Computed values

TS geometry for migration of atomic hydrogen into Cu(111), 2.0 H atoms/nm², between its most stable site up to 2.15 Å deep and that 2.15 to 4.3 Å deep
functional: rev-vdW-DF2
vibrational frequency of H in the fixed host (lower of two modes across the path): 1384 cm⁻¹
vibrational frequency of H in the fixed host (higher of two modes across the path): 1448 cm⁻¹

gaseous ZrMe(OMe), name: methoxo(methyl)zirconium
functional: ωB97M-V//ωB97X-D3(BJ)
remark: not checked against measurements
anion vertical detachment energy: 0.72 eV

CaGe2 (P63mc, No. 186), r2SCAN structure
functional: r2SCAN + SOC
mean Fermi velocity: 5.10 ×10⁵ m/s

an adlayer of atomic C on Ru/Si-terminated CsCl-type RuSi(110), 0.97 nm² cell
functional: rev-vdW-DF2
remark: the surface itself rearranges; lies above a mixture of thinner and denser layers in rev-vdW-DF2
work function (12.3 per nm²): 4.98 eV
mean Bader charge per adsorbate (12.3 per nm²): -1.70 e